Calculated properties

1. trigonal MoMnInC (P-3m1, trigonal), vanadium dopant on a Mn site, substitution level 1/8: HSE06 near-Fermi-level density of states (DOS, window half-width ≈ 0.4 eV) 0.298 states/eV per atom, spin polarization ratio near the Fermi energy 4.42 %, net spin magnetic moment per cell 23.26 μ_B, max. atomic spin moment ms 3.511 μ_B